Formula, Symmetry, Theory, Remark, Result
YTa2Co9, R-3m, r²SCAN, -, calculated band-gap energy (incl. SOC) 0.00 eV
KCr(C2O4)2·2H2O, C2/m, r2SCAN+U, -, unsigned quadrupole coupling constant (QCC) of Cr 8.34 MHz; highest pure quadrupole resonance frequency of chromium 4.21 MHz; EFG V_zz (H) 2.96 ×10²¹ V/m²; EFG asymmetry (H) 0.14; unsigned quadrupole coupling constant (QCC) of H 0.205 MHz; highest pure quadrupole resonance frequency of hydrogen 0.161 MHz
O10 Pb2 Ta3 Tl1, P4/mmm, r2SCAN with spin–orbit coupling, -, band gap E_g including spin-orbit coupling (r2SCAN) 2.38 eV
La2 Mg4 Pt1 Rh1, Amm2, r²SCAN, "metallic, and in good metals electrons carry most of the heat", bulk-to-shear modulus ratio 2.49; v_l 3.93 km/s; transverse wave speed c_T 2.01 km/s; average acoustic velocity 2.25 km/s; Debye temperature 235 K; minimum lattice thermal conductivity 0.54 W/mK